Calculated properties

amorphous multicomponent oxide with In, Ga and Zn cations in a mole ratio of 10:1:1, O atom (bonded to 2 In, 1 Ga and 1 Zn; 3.96 Å from the defect) at interstitial H (charge -1; as H on metal; nearest metals In at 1.8 Å, In at 2.1 Å, Ga at 2.9 Å, In at 3.6 Å and In at 3.7 Å) by r²SCAN (remark: not checked against measurements; a learned potential made the glass; usually not the lowest form at this charge; without the cell's charged background, about 0.2 eV higher per unit of positive charge; with the core hole its sign may differ) → initial-state O 1s binding-energy shift (relative to its element's mean in the defect-free film) 0.12 eV, initial-state O 1s binding-energy shift (relative to the same atom without the defect) -0.08 eV